{"formula": "alpha-gallium nitride", "case": "Ca–Mg complex (Ca_Ga–Mg_Ga), charge -1, spin 1/2, about Cs symmetry, nucleus: Ga with 4 N at 1.93 to 1.94 Å, 1.93 Å from the atom with the most spin, mean of 2 alike", "xc": "r²SCAN on HSE06 geometries", "remark": "the isotropic part lacks core polarization; in a test radical the isotropic part was over 25% off the all-electron value", "isotropic ⁶⁹Ga hyperfine coupling a [MHz]": -98.9, "axial ⁶⁹Ga hyperfine coupling b (A∥ = a + 2b) [MHz]": 1.61}
{"formula": "β-Ga2O3", "sg": "C2/m", "case": "Cl on O's site next to N on O's site, charge +1, spin 1/2, on the O site with 3 Ga at a mean 1.91 Å and the O site with 3 Ga at a mean 1.87 Å, about C1 symmetry, nucleus: Ga with 1 N at 1.93 Å, 4 O at 1.93 to 2.12 Å and 1 Cl at 2.41 Å, 1.93 Å from the atom with the most spin", "xc": "r²SCAN on HSE06 geometries", "remark": "the isotropic part lacks core polarization; in a test radical the isotropic part was over 25% off the all-electron value", "isotropic ⁶⁹Ga hyperfine coupling a [MHz]": -132, "axial ⁶⁹Ga hyperfine coupling b (A∥ = a + 2b) [MHz]": 2.12}
{"formula": "InGaZnO4 (IGZO)", "sg": "P2/m", "case": "W-for-Ga substitution, Ga and Zn ordered in rows, charge +1, spin 1, about Cs symmetry, nucleus: Ga with 5 O at 1.86 to 2.17 Å, 3.36 Å from the atom with the most spin, mean of 2 alike", "xc": "HSE", "remark": "the isotropic part lacks core polarization", "isotropic ⁶⁹Ga hyperfine coupling a [MHz]": 13.8, "axial ⁶⁹Ga hyperfine coupling b (A∥ = a + 2b) [MHz]": 0.58}